Simulation summary

Q: What does r2SCAN give for NaCrTiO<sub>4</sub> (space group Pmma, no. 51)?
A: The formation energy per atom is -2.71 eV/atom.

Q: What does r2SCAN+rVV10 give for manganese(IV) fluoride (space group Fdd2, no. 43)?
A: The maximum on-site magnetic moment is 2.31 μ_B, the spontaneous magnetization is 0.63 T and the energy of the lowest non-ferromagnetic order relative to the ferromagnetic state is 1 meV per magnetic atom.